Calculations on N_i in monoclinic HfO2 (N↑ − N↓ equivalent to 0 μB at q = -1 and 1 μB at q = -2) with DFT-r2SCAN (remark: one charge is never the lowest (negative U); one vibration describes it poorly; such values missed their lab check) yield a Huang-Rhys parameter for charge state -1, from the relaxed geometry of charge state -2 of 83, an energy of the effective phonon mode at charge -1, 1D configuration coordinate for the -1/-2 transition of 30 meV and an energy of the effective phonon mode at charge -2, 1D configuration coordinate for the -1/-2 transition of 30 meV.

Calculations on the reaction TiHF3* + H* → TiF3* + H2* on Al-terminated Al3Ti(110) with optB88-vdW//rev-vdW-DF2 (remark: the same calculation in rev-vdW-DF2 missed its lab check; the saddle is only one stage's, and another may be higher; DFT didn't follow the whole path) yield an Ea relative to separately adsorbed reactants of 0.88 eV.

Calculations on the gas-phase dissociative electron attachment e⁻ + ZnEtBr → ZnBr + C2H5⁻ with ωB97M-V//ωB97X-D3(BJ) (remark: not checked against measurements) yield a reaction threshold energy from thermochemistry at 0 K of 3.14 eV.

Calculations on the (O_i–P_Si) defect complex in β-N4Si3 (charge -1, Cs symmetry, local vibrational mode: the 2nd highest of 2 found about its light atoms, mostly of atoms other than the defect's P and O, in a phonon gap) with DFT-r2SCAN (remark: its lab check passed, but had no case like this) yield a harmonic frequency ω of 796 cm^-1.

With PBEsol ΔSCF on HSE06 geometries, we obtain for an O atom (bonded to 2 Al at 1.71 to 1.76 Å with an angle of 128°; 3.6 Å from the defect's centre; 3.6 Å into the amorphous Al2O3 from the interface) at an O vacancy (charge -2; 4.4 Å into the amorphous Al2O3 from the interface) in a stack of amorphous Al2O3 on amorphous SiO2 (remark: atoms' shifts narrowly missed their lab check; one small model of the interface; includes a wider rearrangement of the stack) an O 1s chemical shift relative to the same atom in the absence of the defect of -2.35 eV, an O 1s chemical shift due to initial-state effects, relative to the same atom in the defect-free system of -2.25 eV and a final-state contribution to the O 1s core-level shift relative to the same atom without the defect of -0.10 eV.

With DFT-r2SCAN, we obtain for a Zn atom (neighbours O at 1.89, 1.94, 2.03 and 2.12 Å; nearest metal Zn at 2.99 Å) in amorphous InGaZnO_x (In/Ga/Zn molar ratio 4/2/3) (defect-free quenched configuration #3) (remark: not checked against measurements; a learned potential made the glass) a Zn 1s BE shift (initial state only) vs. mean Zn BE of the defect-free film of -0.06 eV.

Calculations on a Zn atom (bonded to 4 O; 3.99 Å from the defect) at an O vacancy holding two H (charge 0; as two H on metals; the missing O was bonded to 2 In and 1 Zn; nearest metals In at 2.0 Å, Zn at 2.3 Å, In at 2.4 Å, Ga at 2.8 Å and Ga at 3.4 Å) in amorphous InGaZnO_x (In/Ga/Zn molar ratio 3/2/1) with DFT-r2SCAN (remark: such values missed their lab check; a learned potential made the glass) yield a ⁶⁷Zn C_Q of 25.3 MHz and an asymmetry parameter of the nuclear quadrupole interaction of 0.34.

With HSE06 ΔSCF on r2SCAN geometries, we obtain for an O atom (of a hydroxyl; neighbours Ga at 1.88 Å (which has 4 O), Zn at 2.27 Å (5 O); H at 0.983 Å; 0.98 Å from the defect) at interstitial H (charge -1; as a hydroxyl; nearest metals Zn at 2.2 Å, Ga at 2.4 Å, Ga at 2.6 Å, In at 2.7 Å and Ga at 3.1 Å) in glassy InGaZnO4 (remark: a learned potential made the glass; the structure isn't a minimum in HSE06; metals trap two of the electrons, and in HSE06 such forms are almost never as stable as charge +1; includes a lasting rearrangement of the glass; without the cell's charged background, about 0.2 eV higher per unit of positive charge) an oxygen 1s core-level binding energy minus its mean value in the film without defects of 1.20 eV.

Calculations on the gas-phase dissociative electron attachment e⁻ + LaCl2(SMe) → LaCl2 + SMe⁻ with B2GP-PLYP-D3(BJ)//ωB97X-D3(BJ) (remark: not checked against measurements) yield a reaction threshold energy from thermochemistry at 0 K of 2.00 eV.

With rev-vdW-DF2, we obtain for the bond-breaking step that turns adsorbed AlHBr2 into adsorbed AlBr2 plus hydrogen adatom on Al/Sc-terminated Al3Sc(111) (remark: this method missed its lab check) an ETS − EIS, with the adsorbed reactant as initial state of 0.17 eV and an apparent activation energy relative to the gas-phase reactant of -1.75 eV.

Calculations on gaseous ReOF5 (name: pentafluorooxorhenium) with ωB97M-V without VV10//ωB97X-D3(BJ) (remark: not checked against measurements) yield a mean static electronic polarisability of 7.50 Å3.

With vdW-DF2, we obtain for XeF2 on an otherwise clean W(110) surface (coverage 0.88 per nm², reacted: split into Xe (on W) and 2 × F (on W), 2 Xe-F bonds opened) a shortest interfacial F-W bond, adsorbate F to substrate W of 2.18 Å.

With r2SCAN on r2SCAN+rVV10 geometries, we obtain for one NH3 molecule in a-SiC:H (42 at.% H, Si40C44H60) (min.-energy site, 1 cell, d(center–nearest atom) = 1.76 Å in pristine glass, min. contact d(H···H) = 1.82 Å) (remark: not checked against measurements; the glass is a bond-switching model) an E_sol (vs. free gas, < 0 if bound) of -0.14 eV.

Calculations on interstitial Al in wurtzite AlN (P63mc) (charge +3, atom: N with 5 Al at 1.87 to 2.15 Å, 2.1 Å from the defect) with DFT-r2SCAN yield a N Bader charge q (ground state) of -2.43 e and a N Bader charge variation ΔQ with respect to the perfect lattice of -0.03 e.

Calculations on the vapor-phase exchange reaction of TaBr5 with SiH3N(CH3)2 yielding Ta(N(CH3)2)Br4 and SiH3Br with ωB97X-D3(BJ) yield a Ta–Br interatomic distance for the bond that reacts in the first reactant of 2.46 Å, a Mayer bond index for the Ta-Br bond that reacts in the first reactant of 1.15, a net charge on the Ta atom in reactant 1 by Hirshfeld partitioning of 0.48 e, a Si–N interatomic distance for the bond undergoing reaction in the second reactant of 1.72 Å, a Mayer bond order (MBO) of the reactive Si–N bond in the second reactant of 1.11 and a Hirshfeld charge of the silicon atom in the second reactant of 0.34 e.

With DFT-HSE06, we obtain for wurtzite Al0.67Sc0.33N doped with Si (12.5% of cation sites), charge-compensated by cation vacancies (4.17% of cation sites) (stress-free, Al24Sc16Si6N48 SQS supercell, one configuration) a longitudinal wave velocity along the c axis at constant electric displacement of 8.88 km s⁻¹.

With harmonic transition-state theory on rev-vdW-DF2, we obtain for cyclo[C(CHCH2)CHCHCHCHCH]* + O* → cyclo[C(CHCH)CHCHCHCHCH]* + OH* on Ru(10-11) (remark: this method missed its lab check on barriers) a log10(kf/s⁻¹) at 200 °C, per site at unit coverages of -0.6, a log10(kf/s⁻¹) at 300 °C, per site at unit coverages of 1.8, a log10(kf/s⁻¹) at 400 °C, per site at unit coverages of 3.5 and a log10 of the reverse rate constant in s⁻¹ at 300 °C, per site at unit coverages of 4.7.

Calculations on Ti_Zr in orthorhombic O3PbZr (Pbam) with DFT-HSE06 (remark: this charge state isn't settled) yield a d_min(Ti–O), q = +2 of 1.81 Å, a displacement of Ti from the lattice site in charge state +2 of 0.20 Å, a d_min(Ti–O), q = 0 of 1.85 Å, a displacement of Ti from the lattice site in charge state 0 of 0.10 Å, a d_min(Ti–O), q = -1 of 1.95 Å and a displacement of Ti from the lattice site in charge state -1 of 0.03 Å.

Calculations on Cu(P(CH3)3)(acac) adsorbed on Cu(111) (acac: acetylacetonate) with rev-vdW-DF2 yield a zero-point energy change on adsorption (ΔZPE) of -0.02 eV, a net charge of the adsorbed species by Bader analysis of -0.01 e, a ΔΦ upon adsorption (1 adsorbate per 1.41 nm²) of -1.17 eV and a harmonic ν_max of the adsorbate of 3046 cm^-1.

Calculations on the gas-phase dissociative ionization e⁻ + TaFCl → TaCl + F⁺ + 2 e⁻ with r2SCAN-D4//ωB97X-D3(BJ) (remark: not checked against measurements; includes a large, rough spin-orbit shift; a ground state's spin is unsure) yield a reaction threshold energy from thermochemistry at 0 K of 24.51 eV.

Calculations on Li on Ga's site in wurtzite GaN (P63mc) (in its lowest form at each charge) with DFT-HSE06 (remark: not checked against measurements) yield a formation energy relative to the unstrained crystal at -1.5% hydrostatic volume strain, defect charge 0 of 62 meV, a formation energy relative to the unstrained crystal at +1.5% hydrostatic volume strain, defect charge 0 of -72 meV, a strain-induced shift in formation energy under -2% in-plane biaxial strain on (001), charge state q = 0 of 132 meV, a strain-induced shift in formation energy under +2% in-plane biaxial strain on (001), charge state q = 0 of -216 meV, a ΔE_form (-1% strain, uniaxial stress ∥ [100], q = 0, most stable orientation) of 11 meV and a ΔE_form (+1% strain, uniaxial stress ∥ [100], q = 0, most stable orientation) of -56 meV.

Calculations on (3-aminopropyl)triethoxysilane adsorbed on α-cristobalite SiO2(101) with 4.9 single silanols per nm² (coverage 0.61 per nm², intact) with HSE06-D3//r2SCAN+rVV10 (remark: the same calculation in r2SCAN+rVV10 missed its lab check) yield an adsorption energy, defined as E(adsorbate/surface) − E(surface) − E(free adsorbate) of -1.65 eV.

Calculations on the reaction MoCl5 → MoCl4* + Cl* on bare Rh(111) surface (slab cell with a surface area of 0.99 nm²) with RPBE//r2SCAN+rVV10 (remark: not checked against measurements; its electronic state is in doubt; r2SCAN+rVV10's magnetism here may be an artefact) yield a ΔE_rxn (separated reactants → adsorbed products, surface annealed) of -2.15 eV.

Calculations on an O atom (neighbours Ga at 1.96 Å (which has 6 O), Ga at 1.98 Å (5 O), In at 2.18 Å (6 O), In at 2.26 Å (5 O)) in a-InGaO (In:Ga = 1:2) (defect-free quenched configuration #1) with LAK ΔSCF on r2SCAN geometries (remark: not checked against measurements; a learned potential made the glass) yield an oxygen 1s core-level binding energy minus its mean value in the film without defects of 0.18 eV.

Calculations on the gas-phase dissociative ionization e⁻ + YFCl2 → YCl2 + F⁺ + 2 e⁻ with r2SCAN-D4//ωB97X-D3(BJ) (remark: not checked against measurements) yield a reaction threshold energy from thermochemistry at 0 K of 24.31 eV.

With ωB97M-V//ωB97X-D3(BJ), we obtain for the gas-phase ion-pair dissociation e⁻ + TeOBr2 → TeOBr⁺ + Br⁻ + e⁻ (remark: not checked against measurements) a reaction threshold energy from thermochemistry at 0 K of 7.78 eV.

Calculations on Si_C near the interface of SiO2 with the polar (0001) and (000-1) faces of 4H-SiC (0.4 Å into 4H-SiC from interface 2 (C face, (000-1), 4H-SiC/SiO2), site bonded to 4 Si) with DFT-HSE06 (remark: one site in one model; a metastable level; includes a wider rearrangement of the stack; not converged with the cell's size; this method missed its lab check; includes rebonding) yield a vertical transition level for charge -2 to -1 above the VBM of 4H-SiC of 1.74 eV, an E(q = -1, geometry of q = -2) − E(q = -1, relaxed geometry) of 1.05 eV and a ΔQ = (Σ mi ΔR_i²)^½ between charge states -1 and -2 of 12.0 amu^½ Å.

Calculations on the reaction Sc(acac)* → Sc* + acac* on Sc/Si-terminated ScSi(010) (axes c < a < b) (acac: acetylacetonate) with r2SCAN+rVV10//rev-vdW-DF2 (remark: the same calculation in rev-vdW-DF2 missed its lab check; the program warned about an electronic state) yield an ETS − EIS, with the adsorbed reactant as initial state of 2.65 eV.

With scalar-relativistic r2SCAN, we obtain for the K–Ta pair (neutral atoms, isolated) (lowest electronic state located, positive if the negative end points away from Ta) a dipole moment with the atoms 1.3 Å apart of -0.17 D, a dipole moment with the atoms 1.4 Å apart of -0.61 D, a dipole moment with the atoms 1.5 Å apart of -1.14 D, a dipole moment with the atoms 1.6 Å apart of -1.71 D, a dipole moment with the atoms 1.8 Å apart of -3.06 D and a dipole moment with the atoms 2 Å apart of -4.79 D.

Calculations on a gain peak (mostly the antisymmetric C-H stretch of CH3 bonded to Si) in the infrared difference spectrum (after less before, reacting groups only, field normal to the surface, 20 cm-1 line width) of the step SiH3CH3(g) → SiH2CH3* + H* (at the two atoms of one dimer (bare Si and bare Ge)) on silicon (001) (clean, 2x1 reconstruction) (A_cell = 2.4 nm²) with r2SCAN+rVV10 (remark: the product may have lower forms) yield a harmonic frequency ω of 3097 cm^-1.

With r2SCAN+rVV10, we obtain for Nb on Mo's site beside a vacancy of Se in free-standing monolayer 2H-MoSe2 (remark: a lower bound, as the guest's own compounds aren't counted; not checked against measurements) an E_form of the neutral defect, Mo-rich, Nb reference: bcc bulk of 1.22 eV and an E_form of the neutral defect, Se-rich, Nb reference: bcc bulk of 0.20 eV.

Calculations on wz-Al0.75Sc0.25N with a cation-site Ga concentration of 8.33% ((0001) film, εxx = εyy = 0%, single SQS cell (Al32Sc12Ga4N48), single ferroelectric domain) with r2SCAN+rVV10 (remark: not checked against measurements) yield an e33 of 2.12 C/m2, an e31 of -0.69 C/m2, an e15 of -0.28 C/m2 and an e31,f of -1.76 C/m2.